With PET-MAD-S 1.6 (machine-learned potential), we obtain for BaLu2ZnSe5 (I4/mcm) a softest optical mode frequency at q = 0 (negative if unstable) of 56.82 1/cm. Calculations on ordered LaInSe2.5S0.5 (Cm) with rVV10 yield a softest optical mode frequency at q = 0 (negative if unstable) of 31.84 1/cm. Calculations on LaSc2In3 (P4/mmm) with PBEsol yield a softest optical mode frequency at q = 0 (negative if unstable) of 72.20 1/cm. With PET-OMat-S (machine-learned potential), we obtain for Ru4Al3Ge (P4/mmm) (at the lattice parameters of Fe4Al3Ge) a softest optical mode frequency at q = 0 (negative if unstable) of 109.2 1/cm. Calculations on SrSnN2O8 (C2/m) with PBEsol yield a softest optical mode frequency at q = 0 (negative if unstable) of -116.4 1/cm, an average electronic part of the relative permittivity of 3.487 and a zero-frequency electronic refractive index (directional average) of 1.867. With MACE-MPA-0+D3(BJ) (machine-learned potential), we obtain for CoAsO4 (C2/m) (at p = 6 GPa) a softest optical mode frequency at q = 0 (negative if unstable) of 196.3 1/cm. Calculations on PtNiAgAl3 (P4mm) (at the lattice parameters of PtNiCuAl3) with r2SCAN yield a softest optical mode frequency at q = 0 (negative if unstable) of 86.93 1/cm. With r2SCAN, we obtain for ditantalum silicide (Ta2Si) (I4/mcm) ((001) plane strained biaxially by -3%) a softest optical mode frequency at q = 0 (negative if unstable) of 79.76 1/cm. Calculations on ordered Ga0.75Al0.25As0.75Sb0.25 (R3m) with PBEsol yield a softest optical mode frequency at q = 0 (negative if unstable) of 40.84 1/cm. Calculations on SrAlF6 (Fm-3m) with HSE06 yield a softest optical mode frequency at q = 0 (negative if unstable) of 38.13 1/cm. With HSE06, we obtain for kotulskite (PdTe) (P63/mmc) (+2.4% uniaxial strain along [1-100], other dimensions held) a softest optical mode frequency at q = 0 (negative if unstable) of 62.43 1/cm. Calculations on LiAgAl2 (P4/mmm) with PBEsol yield a softest optical mode frequency at q = 0 (negative if unstable) of 140.6 1/cm.